Compound	Space group	Case	Theory	Result
In2PAs	P3m1	-1.5% uniaxial strain along [0001], other dimensions held	GGA-PBEsol	min. optical phonon freq. at Γ (imag. as negative) 41.66 cm⁻¹
MgZnO2	P4/mmm	+3% biaxial strain in the (001) plane, other dimensions held	GGA-PBEsol	min. optical phonon freq. at Γ (imag. as negative) 150.7 cm⁻¹; mean clamped-ion dielectric constant 4.463; orientationally averaged refractive index in the long-wavelength limit 2.112; linear birefringence (e-ray index minus o-ray index) -0.012